Computed values

transfer of the cyclo-CH2CHCHCHCHCH ligand from the Ru adatom of Ru(cyclo-CH2CHCHCHCHCH)* to the Ru(10-11) surface by optB88-vdW//rev-vdW-DF2 (remark: the same calculation in rev-vdW-DF2 missed its lab check; the barrier may be too low, as DFT didn't follow the whole path) → activation barrier from the adsorbed reactant 0.61 eV
CH3OH(ads) → CH2OH(ads) + H(ads) on Ir(111) at a F precoverage of 3.9 nm⁻², 1.03 nm² cell by optB88-vdW//rev-vdW-DF2 (remark: the same calculation in rev-vdW-DF2 missed its lab check on clean surfaces' barriers) → activation barrier from the adsorbed reactant 0.91 eV, reverse activation barrier from the separately adsorbed products 0.86 eV, energy of the transition state less that on the clean surface, both relative to the gas -0.76 eV
decomposition of the PO adsorbate to O and P adatoms on molybdenum (321) by r2SCAN+rVV10//rev-vdW-DF2 (remark: the same calculation in rev-vdW-DF2 missed its lab check) → activation barrier from the adsorbed reactant 0.04 eV
scission of surface-bound CCCCC into surface-bound CCC and C2 on Rh(111) by optB88-vdW//rev-vdW-DF2 (remark: the same calculation in rev-vdW-DF2 missed its lab check) → activation barrier from the adsorbed reactant 1.57 eV
surface decomposition of SiF2CH3* to SiFCH3* + F* on the Si termination of CoSi2(111) by optB88-vdW//rev-vdW-DF2 (remark: the same calculation in rev-vdW-DF2 missed its lab check) → activation barrier from the adsorbed reactant 0.50 eV